transition-state theory on optB88-vdW//r²SCAN+rVV10 gives the reaction MoF6 → MoF5* + F* at a full inhibitor layer of bis(dimethylamino)dimethylsilane (bound by SiMe2(NMe2)2 + H* → SiC4H12N* + C2H7N; 2.1 per nm²), less one molecule per cell, on amorphous SiO₂ surface with an OH density of 4.1 nm⁻² (1.45 nm² supercell, gas pressure 10 Pa) (remark: not checked against measurements; a product has no bond to the surface, and might desorb; its electronic state is in doubt; one patch of a glass that a learned potential made; the product can fall back, so it assumes a further step that takes 1 s; the reference layer relaxed to a lower form; the slab has a lower form; with estimated vibrations) a base-10 logarithm of the per-site net rate in s⁻¹ at 250 °C, assuming no competing reactions of -10.7, a base-10 logarithm of the per-site net rate in s⁻¹ at 400 °C, assuming no competing reactions of -8.2 and a base-10 logarithm of the per-site net rate in s⁻¹ at 550 °C, assuming no competing reactions of -7.1.
transition-state theory on r²SCAN+rVV10 predicts that the reaction Ru(tmm)(CO)3 → Ru(tmm)(CO)2* + CO* (Ru(tmm)(CO)3 = tricarbonyl(trimethylenemethane)ruthenium) at a full inhibitor layer of hexafluoroacetylacetone (enol) (bound by Hhfac → C5HO2F6* + ½ H2; 2.7 per nm²) on clean Cu(111) (1.48 nm² supercell, gas pressure 10 Pa) (remark: not checked against measurements; a higher saddle may lie on the way; a product has no bond to the surface, and might desorb; from a constrained structure, not a true saddle; the inhibitors move aside, over an unknown barrier; the product can fall back, so it assumes a further step that takes 1 s; with estimated vibrations) has a base-10 logarithm of the per-site net rate in s⁻¹ at 150 °C, assuming no competing reactions of -23.4, a base-10 logarithm of the per-site net rate in s⁻¹ at 250 °C, assuming no competing reactions of -21.5 and a base-10 logarithm of the per-site net rate in s⁻¹ at 350 °C, assuming no competing reactions of -20.1.
transition-state theory on rev-vdW-DF2//r²SCAN+rVV10 predicts that the reaction [C4H11O3P]* + Ru(chd)(CO)3 → [C4H11O3P]Ru(chd)(CO)2* + CO (Ru(chd)(CO)3 = tricarbonyl(1,3-cyclohexadiene)ruthenium) at a full inhibitor layer of butylphosphonic acid (bound by BuPO3H2 → PC4H10O3* + ½ H2; 5.7 per nm²) on bare Ru(0001) (1.57 nm² cell, gas at 10 Pa) (remark: not checked against measurements; from a constrained structure, not a true saddle; the final products' energy is unknown; the reference layer relaxed to a lower form; with estimated vibrations) has a base-10 logarithm of the per-site net rate in s⁻¹ at 150 °C, assuming no competing reactions of -93.2, a base-10 logarithm of the per-site net rate in s⁻¹ at 250 °C, assuming no competing reactions of -76.2 and a base-10 logarithm of the per-site net rate in s⁻¹ at 350 °C, assuming no competing reactions of -64.5.
transition-state theory on r²SCAN+rVV10 gives the reaction [C7H5O2]* + MoO2Cl2 → Cl* + [C7H5O2]MoO2Cl at a full inhibitor layer of benzoic acid (bound by PhCOOH + NH2* → C7H5O2* + NH3; 4.3 per nm²) on a-Si₃N₄ surface bearing 4.3 NH₂ groups and 4.3 NH groups per nm² (1.16 nm² supercell, gas pressure 10 Pa) (remark: not checked against measurements; a higher saddle may lie on the way; its edge-sharing tetrahedra may be unusually reactive; one patch of a glass that a learned potential made; the slab has a lower form; with estimated vibrations) a base-10 logarithm of the per-site net rate in s⁻¹ at 250 °C, assuming no competing reactions of -22.5, a base-10 logarithm of the per-site net rate in s⁻¹ at 400 °C, assuming no competing reactions of -17.5 and a base-10 logarithm of the per-site net rate in s⁻¹ at 550 °C, assuming no competing reactions of -14.3.